With HSE06 hybrid DFT, we obtain for $\mathrm{Cl_{O}}$-$\mathrm{N_{O}}$ in monoclinic zirconium dioxide (q = -1, S = 1/2, 4-fold and 3-fold coordinated O sites with mean Zr–O distances of 2.21 and 2.09 Å, approximate C1 symmetry) a total chlorine spin population of 0.01 electrons, a total nitrogen spin population of 0.00 electrons, a total oxygen spin population of 0.28 electrons and a total zirconium spin population of 0.71 electrons.